A Ru interstitial in 4H-CSi [P6_3mc] (4H polytype, charge -1, spin 1/2, about C1 symmetry, nucleus: C with 4 Si at 1.80 to 2.02 Å and 1 Ru at 2.17 Å, 2.17 Å from the atom with the most spin) was studied in DD-PBE0 on HSE06 geometries, where its isotropic ¹³C hyperfine coupling a equals 1.87 MHz, its axial ¹³C hyperfine coupling b (A∥ = a + 2b) equals 4.14 MHz and its net spin on the atom (in its Voronoi cell) equals 0.043 electrons.
An Au substitutional in C [Fd-3m] (charge -1, spin 1, about C3v symmetry, nucleus: C with 4 C at 1.47 to 1.56 Å, 2.66 Å from the atom with the most spin, mean of 3 alike) was studied in DD-PBE0 on HSE06 geometries, where its isotropic ¹³C hyperfine coupling a equals -7.23 MHz, its axial ¹³C hyperfine coupling b (A∥ = a + 2b) equals 0.35 MHz and its net spin on the atom (in its Voronoi cell) equals -0.005 electrons.